Computed values

NiPtTaTe2 in Pnma by r²SCAN+rVV10 → volume 21.0 Å³ per atom
Zr2GeN4 in Pnma by r²SCAN → volume 11.2 Å³ per atom
Cu2Eu3Se4 in P3 by r²SCAN → volume 25.1 Å³ per atom
CaSmCoRuSi2 in P4/nmm by r²SCAN → volume 19.1 Å³ per atom